Calculated properties

Compound; Space group; Case; Theory; Frequency of the lowest Γ-point optical mode (negative values denote imaginary frequencies) [1/cm]
Pb5SnS4Se2; P-3m1; -1.2% biaxial strain in the (11-20) plane; r²SCAN; -53.17
TiIn₃Sc₃Se₈; R3̄m, rhombohedral; -; PET-OMAD-S+D3(BJ) (machine-learned potential); 42.26